First-principles data

HfTi4Se8Te2 (P-3m1, no. 164) by LDA => density of states N(E) averaged over approximately EF ± 0.4 eV 0.452 states/eV per atom
SrHgPb (Cmc21, no. 36), La substitutional on Sr, 1 out of 8 by HSE12s => density of states N(E) averaged over approximately EF ± 0.4 eV 0.293 states/eV per atom
ZnIr2Sn2 (P-3m1), neutral C interstitial, 30-atom cell by r2SCAN-L => density of states N(E) averaged over approximately EF ± 0.4 eV 0.305 states/eV per atom
Ta5NbW3Ru3 (Pm), neutral Ru vacancy (site 1 of 3), 24-atom cell by r2SCAN (remark: doubtful: the average over energy may be far from the value at the Fermi level itself, and can even change the other way) => density of states N(E) averaged over approximately EF ± 0.4 eV 0.439 states/eV per atom
La3RhPt2In3 (P31m, no. 157), neutral vacant In site, cell size N_atoms = 27 by PBEsol => density of states N(E) averaged over approximately EF ± 0.4 eV 0.723 states/eV per atom
TiPt2Se3Te3 (P3m1, no. 156) by r2SCAN+D3(BJ)-ATM => density of states N(E) averaged over approximately EF ± 0.4 eV 0.391 states/eV per atom, spin polarisation of the electronic states near the Fermi level 36.31 %, largest local magnetic moment (spin contribution) 0.345 μB
PtAu3 (Pmm2), neutral C interstitial, 32-atom cell by OFR2 => density of states N(E) averaged over approximately EF ± 0.4 eV 0.401 states/eV per atom
Yb2PdPt5 (I4/mmm) by r2SCAN => density of states N(E) averaged over approximately EF ± 0.4 eV 4.198 states/eV per atom, Hill-averaged shear modulus GH 64.84 GPa, Hill-averaged Young's modulus 172.9 GPa, enthalpy of mixing ΔH_mix from the Pm-3m end members YbPt3 and YbPd3 -7.370 meV atom⁻¹, ν (Hill average) 0.334, isotropic aggregate VP 3.845 km/s
CaAgAl6 (P4/mmm), neutral Al-on-Ca antisite, 32-atom cell by HSE06 => density of states N(E) averaged over approximately EF ± 0.4 eV 0.232 states/eV per atom
Fe4Pt5Ni (P4/mmm, no. 123) by HSE06 => density of states N(E) averaged over approximately EF ± 0.4 eV 0.415 states/eV per atom, spin polarisation of the electronic states near the Fermi level -49.46 %, largest local magnetic moment (spin contribution) 3.531 μB
LaPd4Al (Cmmm, no. 65) by PBEsol => density of states N(E) averaged over approximately EF ± 0.4 eV 0.357 states/eV per atom
Co5NiCu2 (Pmm2, no. 25), Ru substitutional on Co (next to 8 Co and 4 Cu), 1 out of 20 by HISS => density of states N(E) averaged over approximately EF ± 0.4 eV 0.205 states/eV per atom, spin polarisation of the electronic states near the Fermi level 3.83 %, largest local magnetic moment (spin contribution) 2.237 μB
Ti6CSb (R-3, no. 148), As substitutional on Sb, 1 out of 4 by SG4 => density of states N(E) averaged over approximately EF ± 0.4 eV 0.845 states/eV per atom
orthorhombic lanthanum cuprate, Nb substitutional on Cu, 1 out of 4 by BLYP => density of states N(E) averaged over approximately EF ± 0.4 eV 0.019 states/eV per atom
Y2MnIr4Si3 (P-4m2, no. 115) by r2SCAN (remark: not the ground state) => density of states N(E) averaged over approximately EF ± 0.4 eV 0.497 states/eV per atom, spin polarisation of the electronic states near the Fermi level -7.22 %, largest local magnetic moment (spin contribution) 3.638 μB
ScPt2Zn2Ga2 (R-3m, no. 166), neutral Zn-on-Sc antisite defect, cell size N_atoms = 28 by PBEsol => density of states N(E) averaged over approximately EF ± 0.4 eV 0.386 states/eV per atom
In6CPN (P-1, no. 2) by r2SCAN => density of states N(E) averaged over approximately EF ± 0.4 eV 0.220 states/eV per atom, enthalpy of mixing ΔH_mix from the C2/m end members In6CN2 and In6CP2 28.45 meV atom⁻¹
Ti4CoAg (P4/mmm, no. 123), neutral vacant Ag site, cell size N_atoms = 24 by r2SCAN => density of states N(E) averaged over approximately EF ± 0.4 eV 0.676 states/eV per atom, spin polarisation of the electronic states near the Fermi level 7.88 %, total spin moment per cell 2.423 μB, largest local magnetic moment (spin contribution) 1.194 μB
Zr4AlN2 (Cmcm), P substituting for N, 12.5% P by HSE06 => density of states N(E) averaged over approximately EF ± 0.4 eV 0.330 states/eV per atom
Pt4AuSn (P21/m, no. 11), Ag substitutional on Pt (next to 1 Au, 10 Pt and 1 Sn), 1 out of 16 by MS0 => density of states N(E) averaged over approximately EF ± 0.4 eV 0.503 states/eV per atom
TiW2 (Fd-3m, no. 227), vanadium substitutional on Ti, 1 out of 8 by r2SCAN-L => density of states N(E) averaged over approximately EF ± 0.4 eV 0.538 states/eV per atom
TaMo3C4 (Pm-3m, no. 221) by HSE06 => density of states N(E) averaged over approximately EF ± 0.4 eV 0.426 states/eV per atom
Fe4Pt (I4/m, no. 87), Co substitutional on Pt, 1 out of 5 by BEEF-vdW => density of states N(E) averaged over approximately EF ± 0.4 eV 0.691 states/eV per atom, spin polarisation of the electronic states near the Fermi level -47.35 %, total spin moment per cell 57.09 μB, largest local magnetic moment (spin contribution) 2.700 μB
CdPtRh2O6 (Cmmm), F substituting for O (2-fold site), 1 in 24 by HSE06 => density of states N(E) averaged over approximately EF ± 0.4 eV 0.280 states/eV per atom
Zr2NiAl8 (P4/mmm, no. 123), neutral vacant Al site (site 3 of 3), cell size N_atoms = 44 by optB88-vdW => density of states N(E) averaged over approximately EF ± 0.4 eV 0.373 states/eV per atom
anti-CdI2-type dititanium oxide, Bi substitutional on Ti, 1 out of 18 by LDA => density of states N(E) averaged over approximately EF ± 0.4 eV 0.534 states/eV per atom
Ni8AgCu4Sn3 (Pmmm, no. 47), Ge substitutional on Sn (site 1 of 2), 1 out of 6 by r2SCAN+rVV10 => density of states N(E) averaged over approximately EF ± 0.4 eV 0.446 states/eV per atom
rock salt cadmium selenide, Gd substitutional on Cd, 1 out of 16 by BEEF-vdW => density of states N(E) averaged over approximately EF ± 0.4 eV 0.237 states/eV per atom, spin polarisation of the electronic states near the Fermi level -74.61 %, total spin moment per cell 7.006 μB, largest local magnetic moment (spin contribution) 6.707 μB
MgZn4 (C2/m, no. 12), Ga substitutional on Zn (site 1 of 2), 1 out of 24 by PBEsol (remark: doubtful) => density of states N(E) averaged over approximately EF ± 0.4 eV 0.299 states/eV per atom
Sc4TiMnNi6 (P-3m1) by SCAN+rVV10 => density of states N(E) averaged over approximately EF ± 0.4 eV 0.737 states/eV per atom, spin polarisation of the electronic states near the Fermi level -6.56 %, largest local magnetic moment (spin contribution) 3.486 μB
δ′-niobium nitride, Pb substitutional on Nb, 1 out of 18 by HSE06 => density of states N(E) averaged over approximately EF ± 0.4 eV 0.183 states/eV per atom
Pd6Ag5Sn (P2/m, no. 10) by PBEsol => density of states N(E) averaged over approximately EF ± 0.4 eV 0.321 states/eV per atom